{"compound": "the gas-phase reaction GaCl2(NEtMe) → GaCl2(NHMe) + C2H4", "method": "PBE0-D3(BJ)", "remark": "not checked against measurements", "enthalpy of activation at 298 K (one step) [kJ mol⁻¹]": 288.1, "Δ‡S (one step, 298 K, 1 bar) [J/(mol K)]": -3}
{"compound": "gas-phase reaction NbEt5 → NbHEt4 + C2H4", "method": "r²SCAN-D4//ωB97M-V", "remark": "not checked against measurements", "enthalpy of activation at 298 K (one step) [kJ mol⁻¹]": 107.4}
{"compound": "gas-phase reaction Zr(MeCp)2Me(OMe) + NH3 → Zr(MeCp)2Me(NH2) + MeOH", "method": "PBE0-D3(BJ)//ωB97M-V", "remark": "not checked against measurements; the saddle lies below the separated products; the barrier from the reactants' complex may be much higher", "one-step activation enthalpy at 298 K relative to the separated reactants [kJ mol⁻¹]": 60.6}
{"compound": "gas-phase abstraction Ir(EtCp)(cod) + H → Ir(cyclo[CH2CH2CHCHCH2CHCHCH])(EtCp) + H2", "system": "cod: 1,5-cyclooctadiene", "method": "r²SCAN-D4//ωB97X-D3(BJ)", "remark": "the same calculation in ωB97M-V missed its lab check on activation energies", "enthalpy of activation at 298 K (doublet pathway, from separated reactants) [kJ mol⁻¹]": -17.4}